Computed values

Experimentally, GeO2 (phase not stated) has a formation enthalpy of -551 kJ/mol (298 K). Within r²SCAN, GeO2 (R-3) is found to have a formation enthalpy of -1.73 eV atom⁻¹.

barium nickel germanide (BaNi<sub>2</sub>Ge<sub>2</sub>) (I4/mmm) was studied in r²SCAN+rVV10, where its formation enthalpy equals -0.50 eV atom⁻¹.

Within r²SCAN+rVV10, Ca4Ga2As2Te3 (R-3m) is found to have a formation enthalpy of -1.34 eV atom⁻¹.

Sc<sub>2</sub>Co<sub>3</sub>Ga intermetallic (R-3m) was studied in r²SCAN, where its formation enthalpy equals -0.39 eV atom⁻¹.

Within r²SCAN+rVV10, SiTe<sub>2</sub> (Fdd2) is found to have a formation enthalpy of -0.06 eV atom⁻¹.

CuAsF<sub>6</sub> (R-3) was studied in r²SCAN, where its formation enthalpy equals -2.01 eV atom⁻¹.

Mg<sub>3</sub>Mo<sub>6</sub>As<sub>2</sub>Se<sub>6</sub> (R-3) was studied in r²SCAN, where its formation enthalpy equals -0.67 eV atom⁻¹.

CoIr<sub>4</sub>Zn<sub>2</sub>SiB<sub>2</sub> (P4/mbm) was studied in r²SCAN, where its formation enthalpy equals -0.37 eV atom⁻¹.

YGe<sub>2</sub>VTe<sub>6</sub> (Fdd2) was studied in r²SCAN, where its formation enthalpy equals -0.51 eV atom⁻¹.

Within HSE, Cr<sub>8</sub>PaSn<sub>7</sub>GeAs<sub>7</sub>O<sub>48</sub> (Cmm2) is found to have a formation enthalpy of -1.78 eV atom⁻¹.

LaAuSn intermetallic (F-43m) was studied in r²SCAN, where its formation enthalpy equals -0.95 eV atom⁻¹.

Cs3BP2 (C2/c) was studied in HSEsol, where its formation enthalpy equals -0.45 eV atom⁻¹.

iridium oxide (Ir<sub>3</sub>O) (P-3) was studied in SCAN, where its formation enthalpy equals 0.25 eV atom⁻¹.

LiB<sub>6</sub>N<sub>4</sub> (P-3m1) was studied in r²SCAN, where its formation enthalpy equals -0.93 eV atom⁻¹.

Er<sub>4</sub>Lu<sub>3</sub>Pd<sub>4</sub> intermetallic (I4/mmm) was studied in r²SCAN, where its formation enthalpy equals -0.67 eV atom⁻¹.

tin vanadium oxide (Sn<sub>3</sub>V<sub>4</sub>O<sub>16</sub>) (C2/m) was studied in r²SCAN, where its formation enthalpy equals -2.21 eV atom⁻¹.